Simulation summary

Calculations on one He atom in La2O3 in the amorphous state (at one cell's lowest site, centred 2.62 Å from the nearest atom of the undisturbed glass, closest contact He to O 2.68 Å) with rev-vdW-DF2 on r2SCAN+rVV10 geometries (remark: not checked against measurements; a learned potential made the glass) yield an incorporation energy relative to the isolated gas species (negative if bound) of 0.20 eV.

Calculations on K impurity in NbN (P-6m2) (rich limits set by the pure elements or spontaneous vacancies, ignoring other compounds) with PBEsol on r2SCAN geometries (remark: the same calculation in r2SCAN missed its lab check; a structure wasn't relaxed in its final electronic state; this route is in doubt) yield an equilibrium activation energy Q for diffusion via Nb vacancies in the Nb-rich limit, measured from its lowest-energy site of 6.05 eV and an activation energy for Nb-vacancy-mediated diffusion at equilibrium under N-rich conditions, referenced to the most stable site of 3.39 eV.